Calculated properties

monoclinic Sr3CaRu2O9 (P2_1/c, #14), Zr substituting for Sr (site 3 of 3), 1 in every 12 substituted
functional: PBEsol+SOC
remark: not the ground state; doubtful: the moment doesn't fit the electron count, so bands are partly filled on this k-mesh
total spin magnetic moment of the cell: 18.93 Bohr magnetons
largest local magnetic moment (spin contribution): 1.778 Bohr magnetons
maximum absolute local orbital moment: 0.056 Bohr magnetons

rhombohedral CaZn2TeO6 (R3, #146), Cu substituting for Zn (site 1 of 2), 1 in every 8 substituted
functional: PBEsol
total spin magnetic moment of the cell: 1 Bohr magnetons
largest local magnetic moment (spin contribution): 0.601 Bohr magnetons

orthorhombic B3N2P (C222, #21), neutral P vacancy, periodic cell with 72 atoms
functional: r2SCAN
total spin magnetic moment of the cell: 1 Bohr magnetons
largest local magnetic moment (spin contribution): 0.137 Bohr magnetons

tetragonal CuAlSe2 (copper aluminum diselenide) (P4_2/m, #84), Zn substituting for Cu, 1 in every 8 substituted
functional: HSE06
total spin magnetic moment of the cell: 1 Bohr magnetons
largest local magnetic moment (spin contribution): 0.298 Bohr magnetons

monoclinic ordered Sc0.5Al0.5N (P2/m, #10), Cd substituting for Al (site 2 of 2), 1 in every 6 substituted
functional: PBEsol
remark: doubtful
total spin magnetic moment of the cell: 0.450 Bohr magnetons
largest local magnetic moment (spin contribution): 0.063 Bohr magnetons

hexagonal Co4NiCu (P-6, #174), neutral Cu vacancy, periodic cell with 36 atoms
functional: PBEsol
remark: doubtful
total spin magnetic moment of the cell: 43.01 Bohr magnetons

trigonal ordered Ga0.25Al0.75P0.5As0.5 (P3m1, #156), neutral Al vacancy (next to 1 As and 3 P), periodic cell with 32 atoms
functional: DSH
remark: doubtful
total spin magnetic moment of the cell: 0.500 Bohr magnetons
largest local magnetic moment (spin contribution): 0.048 Bohr magnetons

cubic WMn4Al (F-43m, #216), Mo substituting for Mn, 1 in every 16 substituted
functional: r2SCAN
remark: doubtful
total spin magnetic moment of the cell: 18.15 Bohr magnetons

rock-salt YN (Fm-3m), C substituting for N, 1 in 16
functional: LDA
remark: doubtful: the moment doesn't fit the electron count, so bands are partly filled on this k-mesh
total spin magnetic moment of the cell: 0.772 Bohr magnetons
largest local magnetic moment (spin contribution): 0.159 Bohr magnetons

InGa2Al4N7 (R3m), neutral N vacancy (site 4 of 7), 42-atom cell
functional: mBEEF
total spin magnetic moment of the cell: 1 Bohr magnetons
largest local magnetic moment (spin contribution): 0.118 Bohr magnetons

triclinic MnI4 (P-1, #2), neutral interstitial Mn, periodic cell with 30 atoms
functional: optB88-vdW
total spin magnetic moment of the cell: 25 Bohr magnetons
largest local magnetic moment (spin contribution): 4.060 Bohr magnetons

monoclinic CaSeO3 (calcium selenite) (P2_1/c, #14), H substituting for O (site 2 of 3), 1 in every 24 substituted
functional: r2SCAN+rVV10
total spin magnetic moment of the cell: 1 Bohr magnetons
largest local magnetic moment (spin contribution): 0.237 Bohr magnetons

NiAs-type magnesium selenide (P6_3/mmc, #194), neutral Mg vacancy, periodic cell with 36 atoms
functional: LDA
remark: doubtful: the moment doesn't fit the electron count, so bands are partly filled on this k-mesh
total spin magnetic moment of the cell: 0.793 Bohr magnetons
largest local magnetic moment (spin contribution): 0.062 Bohr magnetons

rhombohedral ordered Sn1.5GeSi0.5N4 (R3m, #160), C substituting for N (site 1 of 4), 1 in every 32 substituted
functional: MVS
total spin magnetic moment of the cell: 1 Bohr magnetons
largest local magnetic moment (spin contribution): 0.245 Bohr magnetons

olivine-type cobalt(III) phosphate, Ir substituting for Co, 1 in every 8 substituted
functional: r2SCAN
remark: not the ground state
total spin magnetic moment of the cell: 28 Bohr magnetons
largest local magnetic moment (spin contribution): 3.007 Bohr magnetons

triclinic In3Al3P4Sb2 (P1, #1), neutral interstitial Sb, periodic cell with 48 atoms
functional: PBEsol
remark: doubtful
total spin magnetic moment of the cell: 0.228 Bohr magnetons
largest local magnetic moment (spin contribution): 0.035 Bohr magnetons

LiFeAs2O7 (C2), Bi substituting for As, 1 in 6
functional: PBEsol+SOC
total spin magnetic moment of the cell: 14.98 Bohr magnetons
largest local magnetic moment (spin contribution): 3.960 Bohr magnetons
maximum absolute local orbital moment: 0.019 Bohr magnetons

tetragonal ordered Ag3Ta0.5Nb0.5Te4 (P-4m2, #115), Pb substituting for Ag (site 1 of 3), 1 in every 12 substituted
functional: LAK
total spin magnetic moment of the cell: 1 Bohr magnetons
largest local magnetic moment (spin contribution): 0.504 Bohr magnetons

Cu2HgSiS4 (Pmn21), V substituting for Cu, 1 in 8
functional: r2SCAN
total spin magnetic moment of the cell: 2.074 Bohr magnetons
largest local magnetic moment (spin contribution): 2.315 Bohr magnetons

NiTa2O6 (P42/mnm), Na substituting for Ta, 1 in 8
functional: r2SCAN
total spin magnetic moment of the cell: 4 Bohr magnetons
largest local magnetic moment (spin contribution): 1.002 Bohr magnetons

τ-manganese aluminum (P4/mmm, #123), Ag substituting for Mn, 1 in every 16 substituted
functional: PBEsol
remark: doubtful
total spin magnetic moment of the cell: 32.99 Bohr magnetons

NaN3 (R-3m), neutral Na interstitial, 32-atom cell
functional: r2SCAN
total spin magnetic moment of the cell: 1 Bohr magnetons
largest local magnetic moment (spin contribution): 0.072 Bohr magnetons

monoclinic Cd6S2Se3Te (Cm, #8), As substituting for Se (site 2 of 3), 1 in every 9 substituted
functional: r2SCAN
remark: doubtful
total spin magnetic moment of the cell: 0.266 Bohr magnetons
largest local magnetic moment (spin contribution): 0.031 Bohr magnetons

monoclinic ordered Cs0.4Li0.6Br (C2/m, #12), S substituting for Br (4-fold site), 1 in every 15 substituted
functional: PBEsol
total spin magnetic moment of the cell: 1 Bohr magnetons
largest local magnetic moment (spin contribution): 0.370 Bohr magnetons